Calculated properties

substitutional Al on Ta sites at the (10-12) twin boundary of WC-type TaN, substituting on the most compressed Ta site, one solute atom per 0.69 nm² by r²SCAN (remark: not checked against measurements) → ΔE_seg from a substitutional site in bulk TaN (negative = attractive) 0.15 eV